First-principles data

| Formula | Symmetry | Case | Method | Remark | Total energy with respect to the CsCl structure type [meV atom⁻¹] |
|---|---|---|---|---|---|
| BrCs | P6<sub>3</sub>/mmc | started as wurtzite | MS2 | doubtful: it includes the strain energy of another functional's geometry | 37.34 |